Calculated properties

formula, symmetry, functional, remark, highest optical phonon frequency at Γ [cm⁻¹]
TiSiC2, P-4m2, GGA-PBEsol, without LO-TO splitting, 760